Within DFT (r2SCAN), monoclinic ScPd4Ag (space group C2/m, no. 12) is found to have a reflectance dip wavelength of 400 nm and a reflectance at the dip minimum of 51 %. orthorhombic MgNiSn2 (space group Cmcm, no. 63) was studied in DFT (r2SCAN), where its reflectance dip wavelength equals 420 nm and its reflectance at the dip minimum equals 57 %. tetragonal Mg2ZrRh (space group P4mm, no. 99) was studied in DFT (r2SCAN), where its reflectance dip wavelength equals 540 nm and its reflectance at the dip minimum equals 42 %. Within DFT (r2SCAN), orthorhombic LaMgPtZn2 (space group Imm2, no. 44) is found to have a reflectance dip wavelength of 400 nm and a reflectance at the dip minimum of 44 %. Within DFT (r2SCAN), tetragonal YNiC (space group P42/mmc, no. 131) is found to have a reflectance dip wavelength of 400 nm and a reflectance at the dip minimum of 41 %. Within DFT (r2SCAN), tetragonal YSc2SnC (space group P4/mmm, no. 123) is found to have a reflectance dip wavelength of 450 nm and a reflectance at the dip minimum of 41 %. tetragonal YPdZnSi2 (space group I-4m2, no. 119) was studied in DFT (r2SCAN), where its reflectance dip wavelength equals 500 nm and its reflectance at the dip minimum equals 43 %. monoclinic La3Ga2Al4 (space group C2/m, no. 12) was studied in DFT (r2SCAN), where its reflectance dip wavelength equals 530 nm and its reflectance at the dip minimum equals 46 %. Within DFT (r2SCAN), orthorhombic Sr6Mg5In (space group Cmmm, no. 65) is found to have a reflectance dip wavelength of 700 nm and a reflectance at the dip minimum of 55 %. orthorhombic Ce2Si7 (space group Cmmm, no. 65) was studied in DFT (r2SCAN), where its reflectance dip wavelength equals 440 nm and its reflectance at the dip minimum equals 63 %. Within DFT (r2SCAN), WRh6Zn5 (space group Cmmm) is found to have a reflectance dip wavelength of 740 nm and a reflectance at the dip minimum of 53 %. Within DFT (r2SCAN), orthorhombic CaHf2N3 (space group Immm, no. 71) is found to have a reflectance dip wavelength of 560 nm and a reflectance at the dip minimum of 19 %. Within DFT (r2SCAN), Co3Al (space group Pm-3m) is found to have a reflectance dip wavelength of 540 nm and a reflectance at the dip minimum of 48 %. Within DFT (r2SCAN), tetragonal SrYPt4Si4 (space group P4mm, no. 99) is found to have a reflectance dip wavelength of 430 nm and a reflectance at the dip minimum of 33 %. Within DFT (r2SCAN), ZrRh4Zn2Al (space group P4/mmm) is found to have a reflectance dip wavelength of 660 nm and a reflectance at the dip minimum of 48 %. tetragonal Mg5Ag4 (space group I4/mmm, no. 139) was studied in DFT (r2SCAN), where its reflectance dip wavelength equals 620 nm and its reflectance at the dip minimum equals 67 %. orthorhombic CaYIrGa (space group Amm2, no. 38) was studied in DFT (r2SCAN), where its reflectance dip wavelength equals 440 nm and its reflectance at the dip minimum equals 47 %. Within DFT (r2SCAN), orthorhombic Y6IrAg5 (space group Cmmm, no. 65) is found to have a reflectance dip wavelength of 400 nm and a reflectance at the dip minimum of 31 %. monoclinic La3Rh2Zn4 (space group C2/m, no. 12) was studied in DFT (r2SCAN), where its reflectance dip wavelength equals 580 nm and its reflectance at the dip minimum equals 50 %. Within DFT (r2SCAN), monoclinic PdAuGa2 (space group C2/m, no. 12) is found to have a reflectance dip wavelength of 480 nm and a reflectance at the dip minimum of 49 %. Within DFT (r2SCAN), orthorhombic CaCu2GaGe (space group Imm2, no. 44) is found to have a reflectance dip wavelength of 630 nm and a reflectance at the dip minimum of 47 %. Within DFT (r2SCAN), cubic SrMg3Rh (space group Pm-3m, no. 221) is found to have a reflectance dip wavelength of 500 nm and a reflectance at the dip minimum of 38 %. Within DFT (r2SCAN), tetragonal Ti2RhGa2 (space group P4/mbm, no. 127) is found to have a reflectance dip wavelength of 720 nm and a reflectance at the dip minimum of 51 %. Within DFT (r2SCAN), orthorhombic MgHf (space group Pmmn, no. 59) is found to have a reflectance dip wavelength of 440 nm and a reflectance at the dip minimum of 57 %.